DFT results

An ordered monolayer of the amine C10H6F17N (R-NH2 → RNH2*, R = 1H,1H,2H,2H-perfluorodecyl) on pristine (111) face of Cu2O (molecules packed at 2.15 per nm², 2 to a cell) was studied in optB88-vdW on rev-vdW-DF2 geometries (remark: this kind of calculation missed its lab check; such changes were mostly too negative; a non-stoichiometric surface may be more stable; includes a rearrangement of the surface), where its change in work function on coating (the step in the vacuum level, with no band bending) equals -1.24 eV.

The point defect V_{Al} in 2H-aluminum nitride (net spin moment: 2 μB for charge -1, 1 μB for charge -2) was studied in r2SCAN (remark: such values missed their lab check), where its emission width at 0 K (electron capture at charge -1) equals 0.42 eV and its emission width at 0 K (hole capture at charge -2) equals 0.41 eV.

the gas-phase dissociation ZrCl4(AsH3)⁺ → ZrCl3(AsH3) + Cl⁺ was studied in ωB97M-V//ωB97X-D3(BJ) (remark: not checked against measurements), where its dissociation energy at 0 K equals 8.14 eV.

Within PBE0-D3(BJ)/SMD//B3LYP-D4 with no outer waters, the aqueous conversion of [Ta(SO4)(OH)3(H2O)2] (distorted octahedral, singlet, ligand bound by 1 sulfuryl O) to [Ta(SO4)(OH)3(H2O)] (octahedral, singlet, ligand bound by 2 sulfuryl O) (balanced by liquid water; ligand, in any protonation state: sulfate) (remark: not checked against measurements) is found to have a standard Gibbs energy change at 25 °C of 8.1 kJ/mol.

Within r2SCAN, a-InGaZnO4:F_i (charge -1, as a fluoride ion, with F bonded to Zn at 1.96 Å, In at 2.11 Å, Zn at 2.38 Å) (remark: a learned potential made the glass) is found to have a highest harmonic wavenumber of the defect's atoms, with the host held of 480 cm-1 and a Bader charge of that F of -0.80 e.

An ordered monolayer of the carboxylic acid C13H23F3O2 (R-COOH → RCOO* + ½ H2, R = 12,12,12-trifluorododecyl) on pristine (111) facet of Cu (molecules packed at 4.55 per nm², 1 to a cell) was studied in BEEF-vdW on rev-vdW-DF2 geometries (remark: this kind of calculation missed its lab check; such changes were mostly too negative), where its change in work function on coating equals 0.49 eV.

The reaction SiH2Cl2(g) → SiHCl2* + H* (dissociative adsorption) at the two atoms of one dimer (bare Si and bare Si) on clean Si(001)-(2×1) with one subsurface Sn atom just below the reaction site (periodic surface cell, 2.36 nm²) was studied in transition-state theory on rev-vdW-DF2//r²SCAN+rVV10 (remark: r2SCAN+rVV10 missed its lab check on barriers), where its log10 of the rate constant of crossing the barrier in s⁻¹ (from the adsorbed state, 800 °C) equals 11.3 and its log10 of the rate constant of crossing the barrier in s⁻¹ (from the adsorbed state, 1000 °C) equals 11.4.

Within optB88-vdW//rev-vdW-DF2, SiHCl2* → SiHCl* + Cl* on Rh(211) (remark: not checked against measurements) is found to have a reaction energy (each species adsorbed separately) of -0.81 eV.

ruthenium monosilicide in Pm-3m, cubic (tensile axis ∥ [111], all other σ_ij = 0) was studied in RPBE (remark: not checked against measurements; in r2SCAN an instability sets in before the peak), where its engineering tensile strain at the peak stress equals 27.5 %.

V3GeN in Cmcm, orthorhombic (at the r2SCAN equilibrium geometry, lattice constants ordered a < c < b) was studied in LAK + Boltzmann transport with a constant mean free path (remark: the same calculation in r2SCAN missed its lab check; a lower, magnetic state may exist; a component's sign depends on the scattering that is assumed), where its ordinary weak-field Hall coefficient at 295 K (negative if electron-like) (field along a) equals 0.224 ×10⁻¹⁰ m³/C, its ordinary weak-field Hall coefficient at 295 K (negative if electron-like) (field along b) equals -0.931 ×10⁻¹⁰ m³/C, its ordinary weak-field Hall coefficient at 295 K (negative if electron-like) (field along c) equals -3.81 ×10⁻¹⁰ m³/C and its ordinary weak-field Hall coefficient at 295 K (negative if electron-like) (averaged over directions) equals -1.50 ×10⁻¹⁰ m³/C.

Within LAK on r²SCAN+rVV10 geometries, Br-doped 2H-WS2 (P63/mmc) with 1% of S sites substituted (3.7×10²⁰ cm⁻³) (layered bulk crystal, periodic neutral dopants, pristine r2SCAN+rVV10 cell, no SOC) (remark: not checked against measurements; its carriers are neither clearly free nor bound) is found to have an energy of the conduction valley at 0.25 of the way from K to H relative to the band edge (undoped host) of 0.163 eV.

[PO(OH)3] dissolved in water (tetrahedral configuration, multiplicity 1) was studied in ωB97M-V/SMD//B3LYP-D4 with no outer waters, where its HOMO energy equals -11.412 eV, its LUMO energy (may be a diffuse state) equals 0.733 eV, its continuum solvation energy equals -77.5 kJ/mol and its dipole moment equals 5.14 D.

Within ωB97M(2)//PBE0-D3(BJ), the gas-phase reaction GaH2F → GaH2 + F (remark: not checked against measurements) is found to have a bond dissociation enthalpy at 298 K of 554.7 kJ/mol.

a Si dangling bond (backed by three O) with added CH3 near the interface of SiO2 on Si(001) (at a depth of 3.1 Å in amorphous SiO2 from interface 1) was studied in HISS (remark: one site in one model; the site was built around H, so may be tight; a lower structure may be missing; not checked against measurements), where its binding energy (positive if bound) relative to a free CH3 radical (charge 0 before and after) equals 4.25 eV, its binding energy (positive if bound) relative to a free CH3 radical (Fermi level at the VBM of Si) equals 3.83 eV, its binding energy (positive if bound) relative to a free CH3 radical (Fermi level at mid-gap of Si) equals 4.25 eV and its binding energy (positive if bound) relative to a free CH3 radical (Fermi level at the CBM of Si) equals 4.25 eV.

Within r²SCAN+rVV10, the reaction GaH(g) + H* → GaH2* (insertion in a surface bond) at a surface Ga atom on H-covered (0001) surface of GaN (3/4 ML H, 1.05 nm² supercell) (remark: not checked against measurements) is found to have an adsorption energy before reaction (negative if bound) of -2.60 eV and a reaction energy (from the separated reactants to the product) of -2.52 eV.

Within r2SCAN, Pb on Hf's site in HfZrO4 in Cmmm is found to have a Bader charge of the Pb atom (defect charge 0) of 2.24 e and a Bader charge of the Pb atom (defect charge -2) of 1.44 e.

Within r2SCAN, interstitial Cu in amorphous Ta50N32O18 (inserted into the largest voids, then relaxed, average over sites) (remark: a learned potential made the glass) is found to have a Bader charge of Cu (at the easiest hop's saddle) of 0.29 e, a Bader volume of Cu (at the easiest hop's saddle) of 14.0 Å³, a magnetic moment of Cu (at the easiest hop's saddle) of 0.0 μB and a distance from Cu to its nearest atom (at the easiest hop's saddle) of 2.06 Å.

Al/Sc-terminated Al3Sc(111) with adsorbed CH3CH2CH2CH3 was studied in rev-vdW-DF2 (remark: this method missed its lab check on binding energies), where its harmonic free energy of adsorption at 10 Pa (200 °C) equals 0.71 eV, its harmonic free energy of adsorption at 10 Pa (300 °C) equals 0.93 eV and its harmonic free energy of adsorption at 10 Pa (400 °C) equals 1.16 eV.

the aqueous half-reaction [Ru(C2H7NO)(H2O)4]³⁺ + e⁻ ⇌ [Ru(C2H7NO)(H2O)4]²⁺ (ligand, in any protonation state: ethanolamine) was studied in PBE0-D3(BJ)/SMD//B3LYP-D4 with 12 explicit outer waters (remark: the method's mean absolute error on like measurements is 0.19 V), where its standard reduction potential vs SHE equals 0.06 V.

Within r²SCAN+rVV10//rev-vdW-DF2, MoCl5 in P-1 (remark: has imaginary modes; open d shells are described poorly without a U; only collinear orders in a small cell were searched) is found to have a net magnetic moment per formula unit of 1 μB and a largest atomic moment of 0.86 μB.

An F atom (bonded to Cl; F-Cl 1.61 Å) of gaseous chlorine trifluoride (ClF3) (free molecule) was studied in r²SCAN on r²SCAN+rVV10 geometries, where its Bader charge of F (ground state) equals -0.37 e and its Bader charge of F (with the core hole, counting its charge) equals 0.15 e.

Within HSE06, the point defect Mg_{Sn} in tetragonal rutile tin dioxide (global-minimum configuration found for each charge state) (remark: the supercell may bias an open shell's anisotropy; not checked against measurements) is found to have a lowest principal value of the elastic dipole (positive if it expands the crystal) (charge 0) of -2.9 eV, a middle principal value of the elastic dipole (positive if it expands the crystal) (charge 0) of 0.8 eV and a highest principal value of the elastic dipole (positive if it expands the crystal) (charge 0) of 10.3 eV.

Within r²SCAN+rVV10, wurtzite-type AlN with calcium substituted on 16.7% and zirconium on 16.7% of the cation sites ((0001) film, 0% biaxial strain, one Al32Ca8Zr8N48 SQS, single-domain) (remark: not checked against measurements) is found to have an elastic constant C11 of 267 GPa, an elastic constant C12 of 132 GPa, an elastic constant C13 of 116 GPa, an elastic constant C33 of 220 GPa and an elastic constant C44 of 80 GPa.

Within HSE06 on r²SCAN geometries, an H atom (neighbours Ga at 1.68 Å (which has 4 O), In at 1.92 Å (5 O); nearest O at 2.63 and 2.65 Å) at an O vacancy holding one H (charge +1; as H on metal; the missing O was bonded to 1 In and 3 Ga; nearest metals Ga at 1.8 Å, In at 2.0 Å, Ga at 2.5 Å, Ga at 2.7 Å and Ga at 3.0 Å) in indium gallium oxide (amorphous, 1 In per 1 Ga) (remark: such values missed their lab check, which had only other elements; a learned potential made the glass) is found to have a quadrupole coupling C_Q of ²H of 0.083 MHz and a field-gradient asymmetry η of 0.03.

Within ωB97M-V/C-PCM//B3LYP-D4, Ge–Si bond cleavage in Ge(OH)3-SiH3 (a cluster model of SiGe) by HF in aqueous solution (3 additional explicit H₂O, etchant at 1 mol L⁻¹, associative reaction path) (remark: this method missed its lab check) is found to have a Gibbs energy of the reactant complex relative to the separated reactants (25 °C) of 30.4 kJ/mol, a Gibbs energy of the first intermediate relative to the separated reactants (adduct, 25 °C) of 40.4 kJ/mol, a Gibbs energy of the second intermediate relative to the separated reactants (with the bond broken and a new group on the center, 25 °C) of 183.4 kJ/mol and a Gibbs energy of the product complex relative to the separated reactants (25 °C) of -11.3 kJ/mol.

Within RPBE on rescaled r²SCAN geometries, P bound to a monovacancy in tungsten in Im-3m, cubic (phosphorus with 14 W in its first coordination shell) (remark: not checked against measurements) is found to have a binding energy of interstitial P to the vacancy (positive if they attract, without zero-point energy) of 7.35 eV and a binding energy of interstitial P to the vacancy (positive if they attract, with zero-point energy from r2SCAN) of 7.42 eV.

Within rev-vdW-DF2, adsorbed SiN(CH3)2 on silicon-terminated MoSi2(10-11) (hexagonal polymorph) is found to have a shortest bond from adsorbate Si to surface Mo of 2.48 Å, a shortest bond from adsorbate Si to surface Si of 2.62 Å, a C-N bond length within the adsorbate of 1.46 Å and a N-Si bond length within the adsorbate of 1.71 Å.

gaseous Sb2Cl10 in the saturated vapor over solid Sb2Cl10 (SMILES [Cl][Sb-]1([Cl])([Cl])([Cl])[Cl+][Sb-]([Cl])([Cl])([Cl])([Cl])[Cl+]1) (crystalline molecular solid, P21/c symmetry, primitive-cell Z = 4) was studied in r²SCAN-D4//rev-vdW-DF2 (remark: the same calculation in rev-vdW-DF2 missed its lab check on differences between like compounds; melting and decomposition are ignored), where its mole fraction (at the temperature where the vapor pressure is 1 Torr) equals 7.9e-07.

interfacial Ru at coincident Cu(111)/3C-SiC(-1-1-1) (C-terminated) (one solute per 0.72 nm² of interface, lattice-matched at 13:9 surface cells with a 13.9° twist, mismatch strain of -1.4% and -1.4% taken up by SiC) was studied in r2SCAN (remark: this method missed its lab check; an idealized interface, with no sites tried inside the SiC), where its Rice-Wang change in the work of separation per solute atom (negative if embrittling) (solute on the Cu fracture surface) equals 0.29 eV and its change in the work of separation per area (solute on the Cu fracture surface) equals 0.06 J/m².

the surface dissociation step HCN* + * → CH* + N* on Co/Si-terminated CoSi2(110) was studied in harmonic transition-state theory on r²SCAN+rVV10//rev-vdW-DF2 (remark: the same calculation in rev-vdW-DF2 missed its lab check on barriers), where its log10 of the forward rate constant in s⁻¹ (200 °C) equals 1.6, its log10 of the forward rate constant in s⁻¹ (300 °C) equals 3.6, its log10 of the forward rate constant in s⁻¹ (400 °C) equals 5.0, its log10 of the backward rate constant in s⁻¹ (300 °C, per site at unit coverages) equals 0.0 and its log10 of the reaction probability per collision from the gas (300 °C) equals 0.0.

the surface reaction TiI4* + AlCl2* → AlCl2I* + TiI3* on the Al-terminated γ-TiAl(110) surface was studied in RPBE//rev-vdW-DF2 (remark: may include the slab's own magnetism; an adsorbed state has a lower form, perhaps behind a barrier; DFT didn't follow the whole path), where its activation barrier from the separately adsorbed reactants equals 0.28 eV.

Within rev-vdW-DF2//r²SCAN+rVV10, the reaction O-H* + HfCl4 → O-HfCl3* + HCl at a full inhibitor layer of aniline (bound by aniline + OH* → C6H6N* + H2O; 4.2 per nm²) on amorphous HfO2 with 6.7 OH/nm² (simulation cell cross-section 1.19 nm²) (remark: not checked against measurements; one patch of a glass that a learned potential made) is found to have a transition-state energy (relative to the separated reactants) of 0.88 eV, an activation barrier (from the adsorbed state) of 1.32 eV, a shift of the transition-state energy by the inhibitor (inhibited less uninhibited surface, each at its best site) of 2.19 eV, a reaction energy (from the separated reactants to the adsorbed products) of -0.39 eV and a reaction energy (from the separated reactants to the separated products) of -0.13 eV.